Crystal; Symmetry; Case; Theory; Calculated E_gap [eV]; observed
2H-WS₂; -; +2.25% uniaxial strain along [11-20]; TASK; 1.12; unstrained WS2 (P63/mmc): band gap 1.4 eV (indirect, bulk)
FePt3; I4/mmm; -; OFR2; 0.00; -
sinoite (Si₂N₂O); -; +1.12% shear strain between [001] and [100]; optB88-vdW; 5.01; -
SrZrO3; Imma; -; optB86b-vdW; 3.64; -
NaPt2S3; R-3m; -; TASK; 1.58; -
ZrS2; C2/m; -; evGW0@r²SCAN; 1.95; ZrS2 (phase not stated): band gap 1.7 eV (bulk)
B₂NP; No. 115; +2% uniaxial strain along [001]; HSE03; 1.23; -
Al₄P₃As; No. 115; -1% biaxial strain in the (001) plane; DD-RSH-CAM; 2.07; -